First-principles data

Formula  Space group  Case  Method  Remark  Result
the reaction SiClF2* → SiF2* + Cl* on Mo/Si-terminated tetragonal MoSi2(110)  -  -  harmonic transition-state theory on RPBE//rev-vdW-DF2  -  log10 of the rate constant of the forward reaction in s⁻¹ at 200 °C 12.3; log10 of the rate constant of the forward reaction in s⁻¹ at 300 °C 12.4; log10 of the rate constant of the forward reaction in s⁻¹ at 400 °C 12.5; log10 of the site-normalized backward rate constant in s⁻¹ at unit coverages, 300 °C 11.3
a (001) superlattice of perovskite BaTiO3 and BaSnO3  -  3 and 1 cation planes in turn, stress-free, space group Amm2, pseudocubic axes a ≤ b  LDA  not checked against measurements; its symmetry isn't settled  avg. Ti polar shift ∥ a 0.114 Å; average Ti polar off-centering along b 0.114 Å; average polar displacement of Ti along c 0.000 Å
reaction Ti(CH3)2Cp2(g) + 3/4 N2H4(g) → TiN(s) + 2 CpH(g) + 1/12 N2(g) + 2 CH3(g) + 1/3 NH3(g)  -  -  rev-vdW-DF2  this method missed its lab check, putting depositions too far uphill  reaction energy from total electronic energies 1.21 eV; free energy change of the reaction at 200 °C, 1 bar of each gas -1.16 eV; free energy change of the reaction at 300 °C, 1 bar of each gas -1.57 eV; free energy change of the reaction at 400 °C, 1 bar of each gas -1.98 eV
cubic diamond (carbon)  -  Be_{C}–N_{C} center, charge 0, spin 1/2, about Cs symmetry, nucleus: C with 3 C at 1.50 to 1.53 Å and 1 Be at 1.64 Å, 2.7 Å from the atom with the most spin, mean of 2 alike  HSE06  -  A_iso(¹³C) 20.2 MHz; ¹³C anisotropic hyperfine parameter b (A∥ = a + 2b) 8.77 MHz; site spin magnetisation (Voronoi-cell integration) 0.065 electrons; site-projected net spin of s character (PAW sphere) 0.004 electrons; PAW-sphere p spin population of the atom 0.044 electrons
CH2OH* dissociating to CH2* + OH* on Al/Cu-terminated θ-CuAl2 (101)  -  -  rev-vdW-DF2  not checked against measurements  reaction energy with each species adsorbed separately -1.11 eV
amorphous In-Ga oxide (In:Ga = 2:1)  -  In atom (bonded to 6 O; to 5 O without the defect; 3.66 Å from the defect) at an O vacancy (charge +2; the missing O was bonded to 3 In and 1 Ga; nearest metals In at 2.3 Å, Ga at 2.4 Å, In at 2.5 Å, In at 3.2 Å and Ga at 3.5 Å)  r2SCAN  not checked against measurements; a learned potential made the glass; without the cell's charged background, about 0.2 eV higher per unit of positive charge; with the core hole its sign may differ  initial-state In 1s core-level binding energy shift relative to the In average in the defect-free film 0.15 eV; ΔE_B(In 1s, initial state) with respect to the same site in the defect-free cell 0.19 eV
amorphous Ta2O5 between TiN(001) electrodes with 5.2 more O per nm²  -  O atom (bonded to 2 Ta at 1.87 to 1.92 Å with an angle of 157°; 3.4 Å from the defect's centre; 5.2 Å into the amorphous Ta2O5 from the electrode's outer plane) at N on O's site (2.0 Å into the amorphous Ta2O5 from the electrode's outer plane) in a stack  r2SCAN  one small model of the interface  ground-state net Bader charge on the oxygen atom -1.18 e; change in the atom's electron count on creating its core hole, for bands within about 1 eV of the Fermi level 0.00
amorphous InZnO_x (In/Zn = 1/1)  -  In atom (bonded to 6 O; 2.65 Å from the defect) at interstitial H (charge -1; as H on metal; nearest metals In at 1.9 Å, In at 2.0 Å, In at 2.6 Å, In at 3.2 Å and In at 3.5 Å)  LAK on r2SCAN geometries  such values missed their lab check, which had only other elements; a learned potential made the glass; usually not the lowest form at this charge  indium-115 quadrupolar coupling C_Q -90 MHz
(1,3-cyclohexadiene)(methylcyclopentadienyl)iridium adsorbed on Ir(111), with a quarter layer of O in fcc hollows (2×2)  -  intact molecule, surface coverage 0.98 nm^-2  r2SCAN+rVV10  partly dissociated, with a bond stretched by over 18%; a bond of the surface opens  energy cost of deforming the surface to its adsorbed geometry 2.39 eV; adsorbate preparation energy 5.85 eV; E_int between the deformed adsorbate and surface -10.39 eV; nonlocal correlation contribution to the adsorption energy (dispersion) -1.29 eV
decomposition of surface-bound HCOO to surface-bound CO2 and hydrogen adatom on Pt(111)  -  -  r2SCAN+rVV10//rev-vdW-DF2  the same calculation in rev-vdW-DF2 missed its lab check  E_TS − E_IS, with the adsorbed reactant as initial state 1.06 eV
non-crystalline In–Ga–Zn oxide with [In]:[Ga]:[Zn] = 2:1:1  -  O atom (bonded to 3 In and 1 Ga; 3.77 Å from the defect) at an O vacancy holding two H (charge 0; as two H on metals; the missing O was bonded to 1 In, 2 Ga and 1 Zn; nearest metals Ga at 1.7 Å, Zn at 1.8 Å, In at 2.2 Å, Ga at 3.1 Å and In at 3.7 Å)  r2SCAN  such values missed their lab check; a learned potential made the glass  ¹⁷O quadrupolar coupling constant C_Q 1.69 MHz; quadrupole asymmetry parameter η 0.70
quartz (silica)  No. 154  Ga_{Si}–Ga_{Si} center, most stable geometry for each charge state  HSE06  the pair may not be bound; not checked against measurements  (2−/−) level relative to the valence band maximum 3.38 eV; pressure coefficient of the (-1/-2) charge transition level with respect to the valence band edge -12 meV/GPa; ∂(E_CBM − ε(-1/-2))/∂P 117 meV/GPa
chlorinated α-Al2O3(0001), with 5.1 terminal Cl and 5.1 bridging OH per nm²  -  reaction O-H* + Hf(NEtMe)4 → O-Hf(NEtMe)3* + HNEtMe (first ligand exchange), surface supercell of 1.37 nm²  rev-vdW-DF2//r2SCAN+rVV10  r2SCAN+rVV10 missed its lab check on barriers; other bonds change too  ΔE‡ (from an intermediate) 1.91 eV; ΔE‡ measured from the infinitely separated reactants 0.77 eV; E_b,rev from an intermediate state 2.98 eV
reaction AlH3(N(CH3)3)* → AlH3* + N(CH3)3* on Al/Co-terminated CoAl(110) precovered with 6.6 CO per nm²  -  A = 0.91 nm²  r2SCAN+rVV10//rev-vdW-DF2  the same calculation in rev-vdW-DF2 missed its lab check on clean surfaces' barriers; no saddle, and the path may rise further; the slab's lower magnetic state isn't used  proposed-path barrier height above the adsorbed initial state 1.49 eV; apparent barrier along the proposed path, referenced to the gas-phase reactant -2.06 eV
near-interface Ga dangling bond with three N back-bonds at Si3N4 on both polar faces of Al0.25Ga0.75N  -  0.6 Å into the Al0.25Ga0.75N from interface 1, the metal face, (0001), of Al0.25Ga0.75N against Si3N4, total charge 0, reaction: Ga-H → bare Ga + H on a nearby anion  r2SCAN + transition-state theory with a kT/h prefactor  one path at one site in one model; a route with other bond changes is lower; not checked against measurements  order of magnitude, log10(k/s⁻¹), of the forward rate with zero-point vibrational energy correction at 125 °C -18.9; order of magnitude, log10(k/s⁻¹), of the forward rate with zero-point vibrational energy correction at 400 °C -5.7
RhH(PF3)4 on the (111) surface of rhodium precovered with 7.6 oxygen atoms per nm²  -  A = 1.57 nm²  optB88-vdW//rev-vdW-DF2  the same calculation in rev-vdW-DF2 missed its lab check on clean surfaces; an adsorbed state may be short-lived; it may split as it lands; the layer has a lower arrangement that the search missed; the search may have missed a lower arrangement of the layer  E_ads (negative if bound) -0.92 eV
Al(acac)I adsorbed on Al/Cu-terminated η2-CuAl(001) (axes b < c < a)  -  acac: acetylacetonate  rev-vdW-DF2  -  q_Bader(ads) -1.14 e; work-function difference between the surface with and without the adsorbate, one adsorbate per 1.23 nm² 0.23 eV; harmonic ν_max of the adsorbate 3066 cm^-1
the reaction Rh(CH2CHCH2)(CO)2* → Rh(CH2CHCH2)(CO)* + CO* on Al/Rh-terminated RhAl(110) precovered with 15.8 Rh per nm²  -  1.01 nm² cell  r2SCAN+rVV10//rev-vdW-DF2  the same calculation in rev-vdW-DF2 missed its lab check on clean surfaces' barriers; it may split as it lands  E_TS − E_IS, with the adsorbed reactant as initial state 0.17 eV
hydroxylated m-HfO2(-111) slab with 2.3 singly coordinated and 2.3 bridge-bonded OH groups per nm² of surface  -  C atom (bonded to 3 H and O; C-O 1.43 Å; one of 3 alike) of intact adsorbed Ti(OMe)4, adsorbed at a surface density of 0.76 × 10¹⁴ per cm²  HSE06 ΔSCF on r2SCAN+rVV10 geometries  not checked against measurements; a bond of the surface opens  core-level C 1s binding-energy shift (relative to C bonded to 3 H and O in gaseous Ti(OMe)4) -0.10 eV
ordered In0.5Al0.5P  No. 115  Ga_{Al}  DD-RSH-CAM  -  stable dopant charge state q (the only one) 0.00 e
titanium  No. 194  A-B-A-B sequence of close-packed steps on the (0001)-oriented surface, average of the two alternating single-layer steps on the unreconstructed stepped (0 1 -1 11) surface with 13.8 Å wide terraces  LDA on rescaled PBEsol geometries  the same calculation in r2SCAN+rVV10 missed its lab check  ledge formation energy per edge repeat unit 243 meV; ledge energy per unit length 84.8 meV/Å
an isolated pair of neutral Os and Hg atoms  -  lowest electronic state found, the interaction energy over the bare nuclei's repulsion  scalar-relativistic r2SCAN  not checked against measurements; lacks spin-orbit coupling, which matters here  V(r)/[Z₁Z₂e²/(4πε₀r)] at a separation of 1.2 Å 0.00189; V(r)/[Z₁Z₂e²/(4πε₀r)] at a separation of 1.3 Å 0.00134; V(r)/[Z₁Z₂e²/(4πε₀r)] at a separation of 1.4 Å 0.000947; V(r)/[Z₁Z₂e²/(4πε₀r)] at a separation of 1.5 Å 0.000671; V(r)/[Z₁Z₂e²/(4πε₀r)] at a separation of 1.6 Å 0.000477; V(r)/[Z₁Z₂e²/(4πε₀r)] at a separation of 1.8 Å 0.000227
near-interface V_O–H defect in the Al2O3/Al0.25Ga0.75N(0001) stack  -  0.8 Å deep in a-Al2O3 on Ga-face Al0.25Ga0.75N (0001), interface 1  HISS  one site in one model; not checked against measurements  hydrogen binding energy (positive when bound, relative to the free atom) for a charge-conserving reaction at q = +1 3.59 eV; energy gain on capture of a neutral H atom from vacuum (Fermi level at the Al0.25Ga0.75N conduction-band minimum, positive if exothermic) 1.84 eV
amorphous In-Zn oxide (In:Zn = 1:5)  -  O atom (bonded to 4 Zn; 3.65 Å from the defect) at interstitial H (charge +1; as a hydroxyl; nearest metals Zn at 2.3 Å, Zn at 2.4 Å, Zn at 2.6 Å, Zn at 2.7 Å and Zn at 2.8 Å)  r2SCAN  such values missed their lab check; a learned potential made the glass; includes a lasting rearrangement of the glass; the sign means little, as η is near 1  ¹⁷O quadrupolar coupling constant C_Q -0.82 MHz; quadrupole asymmetry parameter η 0.90